{"compound": "tetragonal strontium zinc nitride Sr2ZnN2", "space_group": "I4/mmm", "system": "N on the Zn site, at the chemical potential limit most favorable to the defect", "method": "r²SCAN with HSE06 band edges", "remark": "further charges may be stable", "charge-state +3 formation energy (EF at the VB maximum) [eV]": -0.18}
{"compound": "monoclinic intermetallic Ba2IrIn", "space_group": "Cm", "method": "r²SCAN+rVV10", "In quadrupolar coupling constant CQ (absolute value) [MHz]": 379, "highest nuclear quadrupole resonance frequency of indium [MHz]": 59.8}
{"compound": "tetragonal calcium lanthanum platinum germanide CaLa2Pt4Ge3", "space_group": "P-4m2", "method": "r2SCAN", "shear modulus G [GPa]": 15.0, "elastic modulus (E) [GPa]": 43.0, "A^U": 1.7}
{"compound": "rhombohedral calcium bismuth hafnium oxide Ca2BiHfO6", "space_group": "R3", "method": "r2SCAN", "rms thermal displacement of O atoms parallel to c at 298 K [Å]": 0.093, "root-mean-square displacement of oxygen perpendicular to the c axis at 298 K [Å]": 0.085}
{"compound": "hexagonal iron cobalt phosphide FeCoP", "space_group": "P-62m", "method": "r²SCAN + SOC", "orbital moment μL of Fe for spins parallel to the c axis [μB]": 0.006, "orbital moment μL of Co for spins parallel to the c axis [μB]": 0.039, "local orbital moment on Fe for spin quantisation along the a axis [μB]": 0.018}
{"compound": "quadruple perovskite DyCu3Fe4O12", "system": "temp. 300 K", "method": "r²SCAN+U", "upper cut-off frequency enclosing 50% of the integrated spectral thermal conductivity κ(ω) [1/cm]": 102, "upper cut-off frequency enclosing 90% of the integrated spectral thermal conductivity κ(ω) [1/cm]": 360}
{"compound": "cubic sodium silver chloride Na6AgCl8", "space_group": "Fm-3m", "method": "HSE06", "theoretical energy band gap [eV]": 0.69}
{"compound": "tetragonal Ti2Fe2CoPtAl2", "space_group": "P-4m2", "method": "r²SCAN + SOC", "magneto-crystalline anisotropy energy density K_MCA [MJ/m³]": 0.0030, "magnetic anisotropy energy (MAE) [meV per magnetic atom]": 0.0006}
{"compound": "Cs2Au2Hg", "space_group": "C2/c", "system": "197Au Mössbauer spectrum", "method": "r2SCAN", "ΔEQ(Au) [mm/s]": -2.53, "EFG tensor eigenvalue Vzz for Au [×10²¹ V/m²]": -23.0, "quadrupole asymmetry parameter for gold": 0.47}
{"compound": "monoclinic IrO2F", "space_group": "Cc", "method": "r2SCAN", "vibrational entropy S_vib at T = 50 K [J/(mol K)]": 4.0}
{"compound": "orthorhombic barium niobium oxide Ba2Nb2O7", "space_group": "Cmc21", "system": "O vacancy, Wyckoff position 4a (0, 0.3, 0.21)", "method": "r²SCAN with HSE06 band edges", "remark": "further charges may be stable", "number of unpaired electrons (q = 0)": 2}
{"compound": "tetragonal intermetallic SrLa2Ga2", "space_group": "P4/mbm", "method": "r2SCAN", "EFG tensor eigenvalue Vzz for Sr [×10²¹ V/m²]": 8.70, "quadrupole asymmetry parameter for strontium": 0.00, "Sr quadrupolar coupling constant CQ (absolute value) [MHz]": 64.2, "highest nuclear quadrupole resonance frequency of strontium [MHz]": 10.7}
{"compound": "monoclinic La2Ti2SiO9", "space_group": "C2/m", "system": "Zr replacing La, most favourable growth environment for this defect, position 4i, (x, y, z) = (0.11, 0, 0.69)", "method": "r²SCAN with HSE06 band edges", "remark": "further charges may be stable", "formation energy with the Fermi level at midgap [eV]": -0.68}
{"compound": "ZrPd2Au", "space_group": "I4/mmm", "system": "197Au Mössbauer spectrum", "method": "r2SCAN", "ΔEQ(Au) [mm/s]": -2.58, "EFG tensor eigenvalue Vzz for Au [×10²¹ V/m²]": -24.4, "quadrupole asymmetry parameter for gold": 0.00}
{"compound": "I-42d MgSiAs2(101) on I-42d ZnSnP2(101), fit 2", "method": "r²SCAN+rVV10 with dielectric-dependent hybrid r²SCAN band edges", "remark": "not checked against measurements", "valence-band edge of MgSiAs2 above that of ZnSnP2 [eV]": -0.25, "conduction-band edge of MgSiAs2 above that of ZnSnP2 [eV]": -0.05}
{"compound": "trigonal tantalum chromium aluminum carbide Ta3CrAl2C2", "space_group": "P3m1", "method": "r²SCAN + SOC", "orbital moment μL of Cr for spins parallel to the c axis [μB]": 0.012, "local orbital moment on Cr for spin quantisation along the a axis [μB]": 0.023}
{"compound": "monoclinic ZrVSi2O7", "space_group": "C2", "method": "r²SCAN+U", "√⟨u²⟩ per Cartesian component for Zr at 298 K [Å]": 0.059, "√⟨u²⟩ per Cartesian component for V at 298 K [Å]": 0.068, "√⟨u²⟩ per Cartesian component for Si at 298 K [Å]": 0.061, "√⟨u²⟩ per Cartesian component for O at 298 K [Å]": 0.085}
{"compound": "Y5RhAu2", "space_group": "Pbam", "method": "r2SCAN", "EFG tensor eigenvalue Vzz for Au [×10²¹ V/m²]": -27.6, "quadrupole asymmetry parameter for gold": 0.43, "Au quadrupolar coupling constant CQ (absolute value) [MHz]": 365, "highest nuclear quadrupole resonance frequency of gold [MHz]": 188}
{"compound": "orthorhombic intermetallic CaAuZn", "space_group": "Pnma", "method": "r2SCAN", "EFG tensor eigenvalue Vzz for Au [×10²¹ V/m²]": 15.8, "quadrupole asymmetry parameter for gold": 0.21}
{"compound": "tetragonal cadmium diphosphide", "system": "holes", "method": "HSE06 + SOC", "S (900 K, doping 1e+18 cm⁻³) [μV/K]": 745, "S (900 K, doping 1e+19 cm⁻³) [μV/K]": 547, "S (900 K, doping 1e+20 cm⁻³) [μV/K]": 349, "S (900 K, doping 1e+21 cm⁻³) [μV/K]": 158}
{"compound": "Mn2RhAuN", "space_group": "P4/mmm", "method": "r²SCAN + SOC", "magneto-crystalline anisotropy energy density K_MCA [MJ/m³]": -0.26, "magnetic anisotropy energy (MAE) [meV per magnetic atom]": -0.052}
{"compound": "CaPtAl4Ge2", "space_group": "R-3m", "method": "r2SCAN", "EFG tensor eigenvalue Vzz for Pt [×10²¹ V/m²]": -18.6, "quadrupole asymmetry parameter for platinum": 0.00}
{"compound": "monoclinic intermetallic Sc4Cu3Au2", "space_group": "C2/m", "system": "197Au Mössbauer spectrum", "method": "r2SCAN", "ΔEQ(Au) [mm/s]": 1.00, "EFG tensor eigenvalue Vzz for Au [×10²¹ V/m²]": 9.27, "quadrupole asymmetry parameter for gold": 0.33}
{"compound": "orthorhombic intermetallic Sr6Ga2Sn", "space_group": "Immm", "method": "r2SCAN", "intraband plasma frequency [eV]": 1.78, "Fermi velocity vF (rms) [×10⁵ m/s]": 2.75, "λ × ρ0 [×10⁻¹⁶ Ω m²]": 54.7, "minimum plasma energy ħω_p [eV]": 0.84, "largest principal value of ωp [eV]": 2.62, "resistivity scaling figure of merit ρλ for the best axis [×10⁻¹⁶ Ω m²]": 37.9}